Ba4 Br1 H1 N2 (space group R-3m, #166), -0.75% biaxial strain in the (0001) plane / PBEsol (remark: without LO-TO splitting) / highest optical phonon frequency at Γ 725 1/cm
Hf1 S2 Te2 V1 (space group P-6m2, #187) / rVV10 (remark: without LO-TO splitting) / highest optical phonon frequency at Γ 356 1/cm